DFT (r2SCAN) predicts that BiIn2Ni2Pd2Sb in Pm has an E_f of -0.26 eV/atom. MACE-MPA-0 (machine-learned potential) predicts that PtBa4SeI2 in P2/m has an E_f of -1.48 eV/atom.